Calculated properties

EAM (force field) predicts that Mo2PtAg (space group Pmm2) has a shear modulus (Hill average) of 31.93 GPa, a Young's modulus (Hill average) of 88.95 GPa, a Poisson's ratio (Hill average) of 0.393, a longitudinal speed of sound in a polycrystal of 3.836 km/s, a transverse speed of sound in a polycrystal of 1.610 km/s and an elastic Debye temperature of 212.2 K. GW (G0W0@PBE) gives antifluorite Na2Se (space group Fm-3m) a calculated smallest direct gap of 3.547 eV.